Formula	Symmetry	Functional	Remark	Result
HfTa9O25	P-1	r²SCAN	the magnetic order is undecided	maximum on-site magnetic moment 0.08 μB; magnetisation μ_0M 0.02 T; abs((N_↑ − N_↓)/(N_↑ + N_↓)) at E_F 54 %; energy change from FM to the most stable non-FM ordering 0.0 meV per magnetic atom
Mn2IrB5	P-3m1	r²SCAN	-	maximum on-site magnetic moment 0.73 μB; magnetisation μ_0M 0.00 T; abs((N_↑ − N_↓)/(N_↑ + N_↓)) at E_F 0.00 %; energy change from FM to the most stable non-FM ordering -11 meV per magnetic atom
WNi9Pt2	C2/m	r²SCAN	the magnetic order is undecided	maximum on-site magnetic moment 0.89 μB; magnetisation μ_0M 0.38 T; abs((N_↑ − N_↓)/(N_↑ + N_↓)) at E_F 30 %; energy change from FM to the most stable non-FM ordering 0.0 meV per magnetic atom
Sc2Os	Fd-3m	r²SCAN	the magnetic order is undecided	maximum on-site magnetic moment 0.06 μB; magnetisation μ_0M 0.04 T; abs((N_↑ − N_↓)/(N_↑ + N_↓)) at E_F 17 %
CrOF3	P41	r2SCAN+U+rVV10	-	maximum on-site magnetic moment 0.89 μB; magnetisation μ_0M 0.20 T; energy change from FM to the most stable non-FM ordering 2 meV per magnetic atom
Co24Zn7GaN6	R-3m	r²SCAN	the magnetic order is undecided	maximum on-site magnetic moment 1.53 μB; magnetisation μ_0M 0.85 T; abs((N_↑ − N_↓)/(N_↑ + N_↓)) at E_F 41 %; energy change from FM to the most stable non-FM ordering 0.0 meV per magnetic atom
Ba2CeOsO6	Fm-3m	r²SCAN	-	maximum on-site magnetic moment 0.98 μB; magnetisation μ_0M 0.00 T; energy change from FM to the most stable non-FM ordering -19 meV per magnetic atom
CuRu3O12	R3c	r2SCAN+U	the magnetic order is undecided	maximum on-site magnetic moment 0.15 μB; magnetisation μ_0M 0.04 T